{"compound": "gas-phase reaction Co(Me-amd)2 → Co(CH3NC(CH3)N)(Me-amd) + CH3", "system": "Me-amd: N,N'-dimethylacetamidinate", "method": "a collision-limit estimate on r²SCAN-D4//PBE0-D3(BJ) with Lindemann falloff", "remark": "not checked against measurements; a ground state's spin is unsure", "upper-limit log10 k (k in s⁻¹) at 300 °C with 100 Pa of N2 as bath gas": -3.7}
{"compound": "gas-phase reaction Ni(CH2CHCH2)Cp → NiHCp + CH2CCH2", "method": "transition-state theory on ωB97M-V//PBE0-D3(BJ) with Lindemann falloff", "remark": "this method missed its lab check on main-group rates; the saddle lies below the separated products; unsure, as CCSD(T) disagrees; a bond opens before this saddle, over an unknown barrier; the products need a change of spin", "upper-limit log10 k (k in s⁻¹) at 300 °C with 100 Pa of N2 as bath gas": -1.9}